Computed values

Formula; System; Theory; IAO charge on V [e]; IAO charge of malonate [e]; Average intrinsic atomic orbital (IAO) charge per coordinated water molecule [e]; IAO charge on the oxo ligand [e]; q_IAO(most positive H) [e]; V spin population
[VO(C3H2O4)(H2O)3](aq); "distorted octahedral, doublet, ligand bound by 2 carboxyl O; ligand, in any protonation state: malonate"; ωB97M-V/SMD//B3LYP-D4 with no outer waters; 1.42; -1.34; 0.15; -0.53; 0.444; 1.12